Computed values

At the MACE-MPA-0 (machine-learned potential) level, trigonal Mg2CdZn3O6 [P3m1] shows a Voigt–Reuss–Hill shear modulus of 64.75 GPa, a Young's modulus E in the Hill approximation of 170.8 GPa, an elastic stiffness coefficient c11 of 255.2 GPa, an elastic stiffness coefficient c12 of 111.9 GPa, an elastic stiffness coefficient c13 of 100.5 GPa and an elastic stiffness coefficient c33 of 280.5 GPa.
According to DFT (LDA), tetragonal K3In2Br5 [I4/mmm] has a calculated band gap of 1.7 eV.